Computed values

[r²SCAN+U+rVV10] triclinic NbVF₆ (P1̄): calculated bandgap = 0.5 eV
[r²SCAN] trigonal Ag₇Cr₂F₉ (P3̄): calculated bandgap = 0.0 eV